Calculated properties

optB88-vdW//rev-vdW-DF2 gives SiH3CH3 adsorbed on Si-terminated CoSi2(111) precovered with 3.4 (EtCp) per nm² (1.49 nm² cell) (remark: the same calculation in rev-vdW-DF2 missed its lab check on clean surfaces; the layer has a lower arrangement that the search missed) an adsorption energy (negative values indicate binding) of -0.43 eV.
RPBE on rescaled r2SCAN geometries predicts that an isolated [100] nanowire with a diameter of 0.48 nm, made of Al2Au (Fm-3m, no. 225) (6 atoms/cell, cell formula Al4Au2, 300 K, I ∥ wire axis) (remark: not checked against measurements) has a ballistic conductance at E − EF = -0.2 eV of 2.01 G₀, a ballistic conductance at E − EF = -0.1 eV of 2.89 G₀, a ballistic conductance at E − EF = +0.1 eV of 2.70 G₀ and a ballistic conductance at E − EF = +0.2 eV of 2.96 G₀.
r2SCAN+rVV10 predicts that layered hexagonal (held flat) ZnO with Li on 16.7% of the cation sites and Ga on 16.7% of the cation sites (stress-free, one quasi-random Zn32Li8Ga8O48 cell) (remark: not checked against measurements) has a unit-cell parameter a of 3.403 angstrom and a lattice parameter c of 4.351 angstrom.
r2SCAN gives InAlP2 (P-4m2) with a substitutional Zn concentration of 6.8×10²⁰/cm³ (6.25% of Al lattice sites) (atomically ordered alloy, regular array of charge-neutral dopants, local symmetry -42m, undoped lattice constants from r2SCAN) (remark: not checked against measurements) a mean radius R1 of the first coordination shell of Zn of 2.392 angstrom, a distance of Zn from the ideal lattice position of 0.00 angstrom and a mean undoped-host bond length at the substitution site of 2.389 angstrom.
harmonic transition-state theory on r2SCAN+rVV10//rev-vdW-DF2 gives the reaction SiF3CH3* → CH3* + SiF3* on Si-terminated ZrSi2(021) (axes c < a < b) (remark: the same calculation in rev-vdW-DF2 missed its lab check on barriers) a log10 k_fwd (s⁻¹) at 200 °C of -4.0, a log10 k_fwd (s⁻¹) at 300 °C of -1.3, a log10 k_fwd (s⁻¹) at 400 °C of 0.5, a log10(k_rev/s⁻¹) at 300 °C, per site at unit coverages of -9.9 and a log10 of the reaction probability per incident gas molecule at 300 °C of -14.3.
ωB97X-D3(BJ) predicts that the gas-phase reaction Hf(CH3)2Cp2 + HOSiH2OSiH2OH → Hf(OSiH2OSiH2OH)(CH3)2Cp + CpH (second reactant: a molecular model of a pair of neighbouring silanols; surface modeled: silica) has a H-O Mayer bond order (longer reacting bond in the second reactant) of 0.93.
r2SCAN+rVV10//rev-vdW-DF2 predicts that the reaction Ti(CH3)Cl3* → Ti(CH3)Cl2* + Cl* on Si-terminated C54-TiSi2(111) precovered with 17.6 Ti per nm² (1.36 nm² cell) (remark: the same calculation in rev-vdW-DF2 missed its lab check on clean surfaces' barriers; the program warned about an electronic state; it may split as it lands) has a forward barrier Ea,fwd, referenced to the adsorbed reactant of 0.26 eV.
LAK on r2SCAN geometries predicts that an O atom (bonded to 2 In and 2 Ga at 1.91 to 2.58 Å) in amorphous In-Ga oxide (In:Ga = 1:2) (defect-free, quenched sample 4) (remark: such values missed their lab check; a learned potential made the glass) has a C_Q(¹⁷O) of 2.87 MHz.
optB88-vdW//rev-vdW-DF2 gives C2H5 adsorbed on Ir(111) precovered with 4.8 I per nm² (1.03 nm² cell) (remark: the same calculation in rev-vdW-DF2 missed its lab check on clean surfaces) a formation energy ΔEf with respect to gaseous CH4 and H2 of 1.19 eV and a coverage-induced change in adsorption energy from the clean surface (positive if weaker) of 0.44 eV.
HSE06 predicts that the complex formed by Cd on the Ga site and Cd on the Ga site (Cd_Ga–Cd_Ga) in GaP (charge -1, spin 1/2, about C2v symmetry, nucleus: P with 4 Ga at 2.36 to 2.37 Å, 7.72 Å from the atom with the most spin, mean of 2 alike) (remark: the isotropic part lacks core polarization) has an A_iso(³¹P) of 14.3 MHz and a ³¹P anisotropic hyperfine coupling constant b (A∥ = a + 2b) of 11.1 MHz.
ωB97X-D3(BJ) predicts that the reactant complex of the gas-phase insertion ScCp2Cl + SiCl2 → Sc(SiCl3)Cp2 (spin singlet) has a scandium–chlorine distance for the bond that the reaction cleaves of 2.58 angstrom, a Mayer bond order of the Sc–Cl bond broken in the reaction of 0.51, a Sc-Si bond distance (bond that forms during the reaction) of 3.57 angstrom, a Sc-Si Mayer bond order (bond formed by the reaction) of 0.02, a Si-Cl bond distance (bond that forms during the reaction) of 2.28 angstrom and a Si-Cl Mayer bond order (bond formed by the reaction) of 0.72.
r2SCAN+rVV10 gives Pd on the Al site (Pd_Al) in ordered In0.75Al0.25As (P-43m, no. 215) (alloy with ordered site occupancies) (remark: the spin is unsure) a number of singly occupied orbitals in the +2 charge state of 1 and a Pd local moment for q = +2 (PAW sphere) of 0.20 μB.